Within r2SCAN+U+rVV10, MnNbPO$_{2}$(PO$_{4}$) in P2$_{1}$/c (remark: the magnetic order is undecided) is found to have a magnetization M of 0.25 μ_B/atom.
Within r²SCAN, BaCrHfO$_{6}$ in P-1 is found to have a magnetization M of 0.00 μ_B/atom.
NaNi$_{2}$In$_{3}$O$_{7}$ in R-3m was studied in r2SCAN+U, where its magnetization M equals 0.00 μ_B/atom.
Sn$_{2}$Sb$_{2}$O$_{5}$ in Cmce was studied in r2SCAN+rVV10, where its magnetization M equals 0.00 μ_B/atom.
Y$_{4}$CoSi$_{2}$ in Pm was studied in r²SCAN, where its magnetization M equals 0.00 μ_B/atom.
Y$_{2}$Te$_{2}$S in Immm was studied in r2SCAN+rVV10, where its magnetization M equals 0.00 μ_B/atom.
Zr$_{3}$CoZn in Cmmm was studied in r²SCAN, where its magnetization M equals 0.00 μ_B/atom.
MgBeH4 in I41/a was studied in r²SCAN, where its magnetization M equals 0.00 μ_B/atom.
Within r2SCAN+rVV10, CsCu$_{2}$F$_{6}$ in I4$_{1}$/amd is found to have a magnetization M of 0.00 μ_B/atom.
Within r²SCAN, MgWN$_{2}$ in R3m is found to have a magnetization M of 0.00 μ_B/atom.
Within r2SCAN+rVV10, CuSeO$_{4}$ in Pnma is found to have a magnetization M of 0.00 μ_B/atom.
Within r²SCAN, Mg$_{2}$MnRuN$_{4}$ in P2/m is found to have a magnetization M of 0.00 μ_B/atom.